Calculated properties

At the r2SCAN meta-GGA level, K3CuCr2O8 (P-3m1) (remark: doubtful) shows a directional harmonic mean hole mass ⟨1/m_h*⟩⁻¹ of 5.592 m_0.
According to r2SCAN meta-GGA, AlGaNP (Pmc2₁, orthorhombic) has a directional harmonic mean hole mass ⟨1/m_h*⟩⁻¹ of 0.404 m_0.
According to DFT (PBE), ordered Ga₀.₇₅Al₀.₂₅P (Cm, monoclinic) has a directional harmonic mean hole mass ⟨1/m_h*⟩⁻¹ of 0.284 m_0.
At the DFT (PBEsol) level, ordered Ge₀.₂₅Si₀.₇₅O₂ (C2/m, monoclinic) (+1.5% biaxial strain parallel to (100)) shows a directional harmonic mean hole mass ⟨1/m_h*⟩⁻¹ of 1.264 m_0, an elastic strain energy of 5.861 meV per atom and an average in-plane stress (σ_xx + σ_yy)/2 (tensile > 0) of 7.907 GPa.
At the DFT (PBE) level, ordered PbZr₀.₅Ti₀.₅O₃ (I4/m, tetragonal) shows a directional harmonic mean hole mass ⟨1/m_h*⟩⁻¹ of 0.712 m_0.
According to PBE+D3, anti-K2NiF4-type OP₂Sr₄ (+3% biaxial strain parallel to (001)) has a directional harmonic mean hole mass ⟨1/m_h*⟩⁻¹ of 0.487 m_0, an elastic strain energy of 15.99 meV per atom and an average in-plane stress (σ_xx + σ_yy)/2 (tensile > 0) of 3.024 GPa.
According to DFT (PBE), ordered Cd₀.₅Zn₀.₅S₀.₇₅Se₀.₂₅ (Pm, monoclinic) has a directional harmonic mean hole mass ⟨1/m_h*⟩⁻¹ of 0.336 m_0, a VRH shear modulus G of 21.21 GPa and an isotropic Young's modulus in the Voigt–Reuss–Hill (VRH) scheme of 56.50 GPa.
According to r2SCAN meta-GGA, C₁₁Si (Cm, monoclinic) has a directional harmonic mean hole mass ⟨1/m_h*⟩⁻¹ of 0.469 m_0.
According to DFT (PBEsol), Mg3HfSn2O9 (P4/mmm) has a directional harmonic mean hole mass ⟨1/m_h*⟩⁻¹ of 1.633 m_0.
At the PBE+D3(BJ) level, ordered Ge₀.₇₅Si₀.₂₅O₂ (R3̄, rhombohedral) (uniaxially strained by +1.6% along [11̄00]) shows a directional harmonic mean hole mass ⟨1/m_h*⟩⁻¹ of 0.837 m_0.
At the r2SCAN meta-GGA level, ordered Hf₀.₅Zr₀.₅Se₂ (P2₁/m, monoclinic) (remark: doubtful) shows a directional harmonic mean hole mass ⟨1/m_h*⟩⁻¹ of 0.538 m_0.
According to optB88-vdW, vacancy-ordered double perovskite Cl₆Cs₂Sn (remark: doubtful) has a directional harmonic mean hole mass ⟨1/m_h*⟩⁻¹ of 1.839 m_0.
At the r2SCAN meta-GGA level, Cd6Te5Se (P31m) shows a directional harmonic mean hole mass ⟨1/m_h*⟩⁻¹ of 0.247 m_0.
At the AM05 level, Pb₂SnTe₄ (Ama2, orthorhombic) (remark: doubtful) shows a directional harmonic mean hole mass ⟨1/m_h*⟩⁻¹ of 0.312 m_0.
According to DFT (PBEsol), Ga6AlP2As5 (R3m) (-1% uniaxial strain along [0001]) has a directional harmonic mean hole mass ⟨1/m_h*⟩⁻¹ of 0.140 m_0, an elastic strain energy of 1.019 meV per atom and a uniaxial stress (+ tensile, − compressive) of -1.386 GPa.
At the DFT (PBEsol) level, Ba2ScTaO6 (Pmm2) (remark: doubtful) shows a directional harmonic mean hole mass ⟨1/m_h*⟩⁻¹ of 1.672 m_0.